Calculations on Ni5In3 in Cmmm, no. 65 (-0.8% equibiaxial strain in (010)) with hybrid DFT (HSE06) (remark: doubtful: the k-mesh, or the interpolation on it, may be too coarse) yield a DOS near EF (about ±0.2 eV) of 0.417 states/eV per atom.
With AM05, we obtain for Pt4Ag3Sn in I4/mmm (+2.4% biaxial strain in the (110) plane) (remark: doubtful: the k-mesh, or the interpolation on it, may be too coarse) a DOS near EF (about ±0.2 eV) of 0.380 states/eV per atom.
With SOGGA, we obtain for Rh3Co4Ni in Pm, no. 6 a DOS near EF (about ±0.2 eV) of 1.415 states/eV per atom, a spin polarization ratio near the Fermi energy of -18.71 % and a maximum spin magnetic moment on a single atom of 1.811 μ_B.
Calculations on CrB-type niobium monoboride (+3% equibiaxial strain in (010)) with rev-vdW-DF2 yield a DOS near EF (about ±0.2 eV) of 0.241 states/eV per atom and a mean carrier speed at the Fermi energy of 5.343 10⁵ m/s.